First-principles data

Crystal & Space group & Functional & net magnetization [μ_B/atom] \\
\hline
orthorhombic La3CeO4Se3 & Amm2 & r²SCAN & 0.00 \\
tetragonal Na2CaNpF8 & I-4m2 & r²SCAN & 0.25 \\
tetragonal Nb3Fe5B2 & P4/mbm & r²SCAN & 0.04 \\
monoclinic Al2V4O9 & C2/c & r²SCAN+U & 0.00 \\
Ni5HfO4(BO3)2 & Pnma & r²SCAN+U & 0.00 \\
orthorhombic Fe14CoIr & Cmmm & r²SCAN & 2.52 \\
tetragonal Ni2Ir & I4/mmm & r²SCAN & 0.76 \\
tetragonal Co2RuAl3 & P4/mmm & r²SCAN & 0.00 \\
orthorhombic KEu2Cd2Sb3 & Pnma & r²SCAN+rVV10 & 1.75 \\
K2MgU2Te6 & C2/m & r²SCAN+rVV10 & 0.36 \\
TcH6F12 & R-3 & r²SCAN+rVV10 & 0.05 \\
RbLiNbF6 & P-31c & r²SCAN & 0.11 \\
orthorhombic Ba3Al & Pnma & r²SCAN & 0.25 \\
cubic Cs2TlMnBr6 & Fm-3m & r²SCAN+U+rVV10 & 0.00 \\
monoclinic LiTlMn2Br6 & C2/c & r²SCAN+U+rVV10 & 0.00 \\
triclinic Fe2V3P6O24Te & P1 & r²SCAN+U & 0.00 \\